Computed values

zinc blende SiC, Fe-on-Si substitution (Fe_Si), charge +1, 1 unpaired electron, no free-carrier scattering, 1e20 defects/cm³ by HSE06 (partly with r2SCAN force constants) + T-matrix and Boltzmann transport (remark: the same calculation in r2SCAN missed its lab check on dopants that give free carriers; the defect's scattering is probably a little low; leaves out scattering by the defect's spin or reorientation; may not be converged in the phonon mesh; from a small supercell, whose images affect the defect strongly) => κ_lat at room temperature with the defect modeled as a pure force-constant perturbation 358 W/m·K